rock-salt TaC was studied in DFT-PBEsol, where its density of electronic states g(E) within roughly 0.2 eV on either side of the Fermi level equals 0.311 states/eV per atom and its Fermi-surface average of v_F equals 9.649 10⁵ m/s.